hexagonal Ti2PSn (P6_3/mmc), on the lattice of Ti2BSn by WC -> mean density of states in a window of roughly ±0.2 eV centred on EF 0.634 states/eV per atom
rhombohedral Bi (R-3m) by r²SCAN (remark: doubtful) -> mean density of states in a window of roughly ±0.2 eV centred on EF 0.064 states/eV per atom
tetragonal TiVO4 (I-4m2), at 12 GPa by LDA -> mean density of states in a window of roughly ±0.2 eV centred on EF 0.461 states/eV per atom, spin polarization near the Fermi level 71.34 %, highest spin magnetic moment among all atomic sites 0.674 μB
tetragonal Mn3Co3Ni4 (P4mm) by WC -> mean density of states in a window of roughly ±0.2 eV centred on EF 1.380 states/eV per atom, spin polarization near the Fermi level 8.60 %, highest spin magnetic moment among all atomic sites 1.815 μB
ZrWS2Se2, sheet by r²SCAN (remark: doubtful) -> mean density of states in a window of roughly ±0.2 eV centred on EF 0.483 states/eV per atom
rhombohedral Nb3W3PtAl (R3) by PW91 -> mean density of states in a window of roughly ±0.2 eV centred on EF 1.216 states/eV per atom
rhombohedral GeSb2SeTe3 (R3m) by rVV10 (remark: doubtful) -> mean density of states in a window of roughly ±0.2 eV centred on EF 0.202 states/eV per atom
hexagonal SrSn2 (P6/mmm), on the lattice of SrGa2 by PBEsol+D3(BJ) -> mean density of states in a window of roughly ±0.2 eV centred on EF 0.466 states/eV per atom
hexagonal MnCdNF (P-6m2), at 5 GPa by GGA-PBEsol (remark: doubtful) -> mean density of states in a window of roughly ±0.2 eV centred on EF 0.066 states/eV per atom, spin polarization near the Fermi level 47.03 %
orthorhombic CoAgGe2 (Pmn2_1) by GGA-PBEsol -> mean density of states in a window of roughly ±0.2 eV centred on EF 0.498 states/eV per atom
orthorhombic MgCuSn2H6 (Amm2) by r²SCAN -> mean density of states in a window of roughly ±0.2 eV centred on EF 0.122 states/eV per atom
orthorhombic ZrNb2N3 (Immm) by LDA -> mean density of states in a window of roughly ±0.2 eV centred on EF 0.349 states/eV per atom
hexagonal Nb2SeS (P-6m2) by GGA-PBE -> mean density of states in a window of roughly ±0.2 eV centred on EF 0.720 states/eV per atom, average Fermi velocity 4.653 10⁵ m/s
rock-salt TaC (Fm-3m) by GGA-PBE -> mean density of states in a window of roughly ±0.2 eV centred on EF 0.315 states/eV per atom, average Fermi velocity 9.614 10⁵ m/s
tetragonal KScNb2O6 (P4/mmm), at 20 GPa by TPSS -> mean density of states in a window of roughly ±0.2 eV centred on EF 0.434 states/eV per atom
Li2F (P-3m1) by GGA-PBEsol -> mean density of states in a window of roughly ±0.2 eV centred on EF 0.135 states/eV per atom
NaCl-type InAs by PBE+SOC -> mean density of states in a window of roughly ±0.2 eV centred on EF 0.562 states/eV per atom, average Fermi velocity 8.019 10⁵ m/s
Ti2P2As3I3 (Cm), -1.5% uniaxial strain along [010] by PBE+D3(BJ) -> mean density of states in a window of roughly ±0.2 eV centred on EF 0.397 states/eV per atom, strain energy 1.077 meV per atom, uniaxial normal stress (compression negative) -0.935 GPa
orthorhombic WMoO4 (Cmmm) by GGA-PBE -> mean density of states in a window of roughly ±0.2 eV centred on EF 0.311 states/eV per atom
RuFeBr6, sheet by GGA-PBEsol (remark: doubtful) -> mean density of states in a window of roughly ±0.2 eV centred on EF 1.223 states/eV per atom, spin polarization near the Fermi level 22.17 %, highest spin magnetic moment among all atomic sites 3.563 μB
SiSeI2 (C2/m) by GGA-PBE -> mean density of states in a window of roughly ±0.2 eV centred on EF 0.438 states/eV per atom
monoclinic Ni4SiGe3 (Pm), +2.4% biaxial strain in the (010) plane, other dimensions held by GGA-PBE -> mean density of states in a window of roughly ±0.2 eV centred on EF 0.353 states/eV per atom, average in-plane stress (σxx + σyy)/2 (tensile > 0) 6.419 GPa
Cr3Si (Pm-3n), +2.25% shear strain between [110] and [001] by LDA -> mean density of states in a window of roughly ±0.2 eV centred on EF 0.679 states/eV per atom
orthorhombic TiPdSi2 (Pmc2_1) by RPBE -> mean density of states in a window of roughly ±0.2 eV centred on EF 0.426 states/eV per atom